Calculated properties

In2ZrCl6 in R-3
functional: r2SCAN+rVV10
hole eff. mass (directional harmonic avg.): 0.878 mₑ

RbPbRhF6 in F-43m
functional: MN15-L
remark: doubtful
hole eff. mass (directional harmonic avg.): 5.801 mₑ

ScNbO4 in Cmmm, +1.6% uniaxial strain along [100]
functional: DFT (LDA)
hole eff. mass (directional harmonic avg.): 2.175 mₑ
strain energy E$_s$: 4.040 meV atom⁻¹
σ (uniaxial, tension positive): 6.970 GPa

NaCdI$_3$ in R$\bar{3}$, rhombohedral, -1% biaxial strain parallel to (0001)
functional: GLLB-SC
remark: doubtful
hole eff. mass (directional harmonic avg.): 1.026 mₑ

Cu$_2$HgSiSeS$_2$Te in Cm, monoclinic
functional: r2SCAN+D3(BJ)+SOC
remark: doubtful
hole eff. mass (directional harmonic avg.): 0.828 mₑ

N in C2/c
functional: HSE06+D3
remark: doubtful
hole eff. mass (directional harmonic avg.): 5.047 mₑ

Mg$_2$Ti$_2$Ir$_2$InAl in P$\bar{4}$m2, tetragonal, +0.5% biaxial strain parallel to (001)
functional: MVS
hole eff. mass (directional harmonic avg.): 0.688 mₑ
median of the optical transition energies: 2.794 eV

W$_3$S$_2$Se$_4$ in P3m1, trigonal, uniaxial [11$\bar{2}$0] strain of +1.5%
functional: HLE16
hole eff. mass (directional harmonic avg.): 0.805 mₑ

BaCaNH in P6$_3$mc, hexagonal, +2.4% [0001] uniaxial strain, lateral dimensions fixed
functional: TASK
remark: doubtful
hole eff. mass (directional harmonic avg.): 2.069 mₑ

Ca$_4$MgTe$_5$ in R$\bar{3}$m, rhombohedral
functional: SOGGA
hole eff. mass (directional harmonic avg.): 0.346 mₑ

C$_{14}$H$_4$Se$_{12}$ in P$\bar{1}$, triclinic, in the unit cell of C$_{14}$H$_4$S$_{12}$
functional: rVV10
hole eff. mass (directional harmonic avg.): 1.095 mₑ

As$_2$SSe$_2$ in R$\bar{3}$m, rhombohedral, +2.4% [11$\bar{2}$0] uniaxial strain, lateral dimensions fixed
functional: vdW-DF-C09
hole eff. mass (directional harmonic avg.): 0.391 mₑ

ordered BCl$_{1.5}$I$_{1.5}$ in P$\bar{6}$, hexagonal
functional: mBEEF
remark: doubtful
hole eff. mass (directional harmonic avg.): 2.797 mₑ

BaZrHf$_2$O$_7$ in C2, monoclinic
functional: mBJ
remark: doubtful
hole eff. mass (directional harmonic avg.): 2.683 mₑ

CO2-III in Cmce
functional: PBEsol+D3
hole eff. mass (directional harmonic avg.): 2.598 mₑ

Cd$_5$ZnS$_3$Se$_3$ in P3m1, trigonal
functional: DFT-r2SCAN
hole eff. mass (directional harmonic avg.): 0.332 mₑ

Cs$_4$Sr$_2$Cl$_4$IBr$_3$ in Amm2, orthorhombic
functional: DFT-PBEsol
remark: doubtful
hole eff. mass (directional harmonic avg.): 1.923 mₑ

LaLuH$_2$O$_2$S$_2$ in Pm, monoclinic
functional: HLE16
remark: doubtful
hole eff. mass (directional harmonic avg.): 2.402 mₑ

Ga$_4$TaNb$_3$O$_{16}$ in C2, monoclinic, -3.6% [001] uniaxial strain, lateral dimensions fixed
functional: DFT-r2SCAN
remark: doubtful
hole eff. mass (directional harmonic avg.): 1.605 mₑ

AgBi$_2$S$_3$Cl in P2$_1$/m, monoclinic, (001)-plane biaxial strain: +2%, cell clamped out of plane
functional: DFT-PBEsol
remark: doubtful
hole eff. mass (directional harmonic avg.): 0.517 mₑ

HfZrS$_3$Se in Cm, monoclinic
functional: r2SCAN+D3(BJ)
hole eff. mass (directional harmonic avg.): 0.741 mₑ

Cd$_2$Sn$_2$SiO$_8$ in C2/m, monoclinic
functional: DFT-r2SCAN
remark: doubtful
hole eff. mass (directional harmonic avg.): 1.724 mₑ

Zn$_2$Sb$_2$O$_7$ in C2/m, monoclinic
functional: DFT-PBEsol
hole eff. mass (directional harmonic avg.): 2.661 mₑ

Zr2N2O in I4/mmm
functional: PBEsol+U
remark: doubtful
hole eff. mass (directional harmonic avg.): 0.650 mₑ